Computed values

[LAK on r²SCAN geometries] amorphous InGaZnO4 of low density (5.53 g/cm³), In atom (bonded to 5 O; 2.54 Å from the defect) at interstitial H (charge -1; as a hydroxyl; nearest metals Zn at 2.3 Å, In at 2.5 Å, In at 2.6 Å, In at 3.0 Å and Ga at 3.5 Å) (remark: such values missed their lab check, which had only other elements; a learned potential made the glass; metals trap two of the electrons, and in HSE06 such forms are almost never as stable as charge +1; includes a lasting rearrangement of the glass): nuclear quadrupole interaction constant C_Q(¹¹⁵In) = 209 MHz